* amorphous InGaZnO4 of low density (5.53 g/cm³), O atom (bonded to 1 In, 1 Ga and 1 Zn; 3.52 Å from the defect) at an O vacancy (charge +2; the missing O was bonded to 2 In, 1 Ga and 1 Zn; nearest metals Ga at 2.2 Å, In at 2.3 Å, In at 2.6 Å, Zn at 3.7 Å and Zn at 3.7 Å): HSE06 on r2SCAN geometries (remark: such values missed their lab check; a learned potential made the glass; includes a lasting rearrangement of the glass) ¹⁷O quadrupolar coupling constant C_Q -5.37 MHz
* GaAs (gallium arsenide), interstitial H atom neighboring a Si atom occupying a Ga lattice site, charge state 0, C_3v symmetry: HSE06 at r2SCAN's lattice Si-H bond distance at the defect in the 64-site cell with one k-point 1.526 angstrom
* one N atom replacing one O atom in amorphous In-Ga-Zn oxide (In:Ga:Zn atomic ratio 1:2:1), O site, d(O–Zn) = 1.93, 1.94, 2.01 Å and d(O–Ga) = 2.02 Å in the defect-free cell: HISS (remark: a learned potential made the glass; not checked against measurements, and a related check on crystals missed; a single hole may be bound too weakly; one site in one model) effective Hubbard correlation energy U of the defect 0.42 eV
* amorphous In-Ga-Zn oxide (In:Ga:Zn = 3:1:1), O atom (bonded to 4 In; 3.55 Å from the defect) at interstitial H (charge +1; as a hydroxyl; nearest metals In at 2.6 Å, In at 2.6 Å, In at 2.8 Å, In at 2.9 Å and In at 3.1 Å): LAK on r2SCAN geometries (remark: such values missed their lab check; a learned potential made the glass) ¹⁷O quadrupolar coupling constant C_Q -2.79 MHz